Compound  Space group  System  Theory  Remark  Mean of the two principal surface stresses (tension positive) [N/m]
Sn2SiS4  P21/c  (010) surface, ending in S over S and S  r²SCAN+rVV10  -  0.0
monoclinic MoSb2S (401) surface  C2/m  SbS termination above Mo  r²SCAN  -  0.7
orthorhombic EuB2H8 (001) surface  Pbcn  H termination above H  r²SCAN  -  0.3
tetragonal BiSr4PO (100) surface  I4mm  BiSr4PO termination above BiSr4PO  r²SCAN+rVV10  -  0.5
Tb4N2Se3  C2/m  (001) surface, ending in half a plane of Se over Tb  r²SCAN  4f levels left out  0.2
monoclinic AlGa2AsSe3 (010) surface  Cm  AlGa2AsSe3 termination above AlGa2AsSe3  r²SCAN+rVV10  -  0.2
orthorhombic CrB4 (110) surface  Immm  2 B termination above Cr  r²SCAN  -  0.1
tetragonal Cr2SrAs2 (101) surface  I4/mmm  As termination above Cr  r²SCAN  -  0.3
monoclinic PdEuKO3 (001) surface  C2/m  K termination above O  r²SCAN  -  0.1
monoclinic Sn2P2Se6 (001) surface  P21/c  Se termination above Sn  r²SCAN+rVV10  -  0.3
orthorhombic RhYGe2 (001) surface  Immm  half a layer of Y termination above 2 Ge  r²SCAN  -  -0.4
SrGe2  P-3m1  (10-11) surface, ending in Ge over Sr  r²SCAN  -  1.4
orthorhombic Sn2Al2Ba3 (013) surface  Immm  half a layer of Ba termination above Sn  r²SCAN  -  0.1
tetragonal Rh2DyGe2 (101) surface  I4/mmm  half a layer of Dy termination above Rh  r²SCAN  -  0.1
trigonal Bi2NdLi3 (0001) surface  P-3m1  half a layer of Li termination above Li and Bi  r²SCAN  -  0.0
tetragonal ScNdSb (101) surface  I4/mmm  half a layer of Sc termination above Nd  r²SCAN+rVV10  -  1.1